Calculated properties

Formula	System	Functional	Length of its Si-Si bond to the surface (before the kick) [Å]	Mean length of its Si-Ge bonds to the surface (before the kick) [Å]	Si-Cl bond length within the group (before the kick) [Å]	pre-recoil total Bader charge of the fragment [e]
Cl/Si0.5Ge0.5(100)-(2×1) at a coverage of 1 Cl per dimer atom	recoil ejection of SiCl from the surface, kick along the outward normal to the group SiCl as a whole, which has 1 Si-Si and 2 Si-Ge bonds to the surface and whose Si lies 2.05 Å below the highest atom, 1.22 nm² cell at 0 K	r2SCAN	2.35	2.42	2.04	0.17